Calculated properties

| Compound | Space group | Functional | Calculated VBM–CBM gap [eV] |
|---|---|---|---|
| Zr4CS5 | C2/m | HSE06 | 0.00 |
| CsCl-type LiTl | - | r2SCAN | 0.00 |
| Ba2Co(BO3)2 | C2/m | HSE06 | 4.69 |
| Eu2SnO4 | Pbam | HSE06 | 0.26 |
| Ti3VO8 | C222 | HSE06 | 2.58 |
| Na3Sc3NpSe8 | R-3m | HSE06 | 2.22 |
| La2YPt | Pnma | r2SCAN | 0.00 |
| Ca3In2Cl8 | C2/m | HSE06 | 4.73 |
| FeCo7 | Fm-3m | r2SCAN | 0.00 |
| LaAu2Al4Si | P4/nmm | r2SCAN | 0.00 |
| Ra2SrS3 | P-3m1 | HSE06 | 3.26 |
| Eu2TcH6 | Fm-3m | HSE06 | 0.85 |